formula & symmetry & theory & result \\
\hline
strontium cobalt neptunium oxide (Sr$_2$CoNpO$_6$) & P2$_1$/c & r²SCAN+U & per-atom electron population of the occupied Co(3d) states 7.1; VBM-referenced center of mass of the occupied Co 3d partial DOS -2.54 eV; per-atom electron population of the occupied Np(6d) states 1.7; VBM-referenced center of mass of the occupied Np 6d partial DOS -3.70 eV; per-atom electron population of the occupied Np(5f) states 3.6; VBM-referenced center of mass of the occupied Np 5f partial DOS -1.83 eV \\
intermetallic Sc$_2$AgAl$_2$ & C2/m & r2SCAN & per-atom electron population of the occupied Sc(3d) states 1.8; mean energy of the filled scandium 3d states measured from the Fermi level -1.44 eV; per-atom electron population of the occupied Ag(4d) states 9.7; mean energy of the filled silver 4d states measured from the Fermi level -5.59 eV; per-atom electron population of the occupied Al(3p) states 2.7; mean energy of the filled aluminum 3p states measured from the Fermi level -2.40 eV \\
Tc$_2$O$_5$F$_4$ & P2$_1$/c & r²SCAN+rVV10 & per-atom electron population of the occupied Tc(4d) states 4.1; VBM-referenced center of mass of the occupied Tc 4d partial DOS -4.71 eV; per-atom electron population of the occupied O(2p) states 4.4; VBM-referenced center of mass of the occupied O 2p partial DOS -2.10 eV; per-atom electron population of the occupied F(2p) states 5.5; VBM-referenced center of mass of the occupied F 2p partial DOS -3.18 eV \\
calcium cobalt nickel arsenide (Ca$_2$CoNi$_3$As$_4$) & P$\bar{4}$m2 & r2SCAN & per-atom electron population of the occupied Co(3d) states 7.9; mean energy of the filled cobalt 3d states measured from the Fermi level -2.11 eV; per-atom electron population of the occupied Ni(3d) states 8.9; mean energy of the filled nickel 3d states measured from the Fermi level -2.17 eV; per-atom electron population of the occupied As(4s) states 1.7; mean energy of the filled arsenic 4s states measured from the Fermi level -11.75 eV \\
GeSe & Pmmn & r2SCAN & per-atom electron population of the occupied Ge(4s) states 1.9; VBM-referenced center of mass of the occupied Ge 4s partial DOS -7.64 eV; per-atom electron population of the occupied Ge(4p) states 1.9; per-atom electron population of the occupied Se(4p) states 4.3; VBM-referenced center of mass of the occupied Se 4p partial DOS -3.85 eV \\
hafnium indium tin boride (Hf$_4$InSnB$_2$) & P$\bar{6}$m2 & r2SCAN & per-atom electron population of the occupied Hf(5d) states 2.9; mean energy of the filled hafnium 5d states measured from the Fermi level -2.01 eV; per-atom electron population of the occupied In(5s) states 1.2; mean energy of the filled indium 5s states measured from the Fermi level -4.95 eV; per-atom electron population of the occupied In(5p) states 2.2; mean energy of the filled indium 5p states measured from the Fermi level -2.03 eV \\
La6Ir3Cu & P21/m & r2SCAN & per-atom electron population of the occupied Cu(3d) states 9.7; mean energy of the filled copper 3d states measured from the Fermi level -2.97 eV \\
H-type La$_2$Si$_2$O$_7$ & - & r2SCAN & per-atom electron population of the occupied La(5d) states 1.1; VBM-referenced center of mass of the occupied La 5d partial DOS -2.73 eV; per-atom electron population of the occupied La(4f) states 0.2; VBM-referenced center of mass of the occupied La 4f partial DOS -1.73 eV; per-atom electron population of the occupied Si(3p) states 0.9; VBM-referenced center of mass of the occupied Si 3p partial DOS -3.91 eV \\
intermetallic Ba$_2$InBi$_3$ & Pnma & r²SCAN+rVV10 & per-atom electron population of the occupied Ba(5p) states 6.0; mean energy of the filled barium 5p states measured from the Fermi level -14.10 eV; per-atom electron population of the occupied In(5s) states 1.4; mean energy of the filled indium 5s states measured from the Fermi level -5.34 eV; per-atom electron population of the occupied In(5p) states 2.0; per-atom electron population of the occupied Bi(6s) states 1.8 \\
lanthanum palladium platinum boride (La$_2$PdPt$_6$B) & R$\bar{3}$m & r2SCAN & per-atom electron population of the occupied La(5d) states 2.0; mean energy of the filled lanthanum 5d states measured from the Fermi level -3.07 eV; per-atom electron population of the occupied La(4f) states 0.2; mean energy of the filled lanthanum 4f states measured from the Fermi level -2.40 eV; per-atom electron population of the occupied Pd(4d) states 9.2; mean energy of the filled palladium 4d states measured from the Fermi level -2.86 eV \\
K$_2$P$_2$O$_5$F$_2$ & C2/c & r2SCAN & per-atom electron population of the occupied K(3p) states 6.0; VBM-referenced center of mass of the occupied K 3p partial DOS -10.51 eV; per-atom electron population of the occupied P(3p) states 1.1; VBM-referenced center of mass of the occupied P 3p partial DOS -4.94 eV; per-atom electron population of the occupied O(2p) states 5.0; VBM-referenced center of mass of the occupied O 2p partial DOS -2.20 eV \\
Sr$_3$Si$_8$P$_{14}$ & P2$_1$/c & r2SCAN & per-atom electron population of the occupied Si(3p) states 2.5; per-atom electron population of the occupied P(3p) states 3.8; VBM-referenced center of mass of the occupied P 3p partial DOS -3.27 eV \\